We ran HSE06 on the Vac_Hf-Vac_O complex in monoclinic HfO2 (charge -3, spin 1/2, on the O site with 3 Hf at a mean 2.08 Å, about C1 symmetry, nucleus: O with 4 Hf at 2.12 to 2.26 Å, 4.88 Å from the atom with the most spin) and found that its principal ¹⁷O hyperfine value (smallest in size) is -6.61 MHz, its principal ¹⁷O hyperfine value (middle in size) is -6.80 MHz, its principal ¹⁷O hyperfine value (largest in size) is -10.1 MHz and its core-polarization part of the isotropic ¹⁷O hyperfine coupling is 0.55 MHz. We ran HSE06 on the Mg_Si-N_O complex in α-quartz SiO2 (space group P3_221) (charge -1, spin 1, about C1 symmetry, nucleus: O with 1 Si at 1.56 Å and 1 Mg at 1.86 Å, 2.91 Å from the atom with the most spin) and found that its principal ¹⁷O hyperfine value (smallest in size) is -1.83 MHz, its principal ¹⁷O hyperfine value (middle in size) is -2.04 MHz, its principal ¹⁷O hyperfine value (largest in size) is -6.96 MHz and its core-polarization part of the isotropic ¹⁷O hyperfine coupling is 1.17 MHz.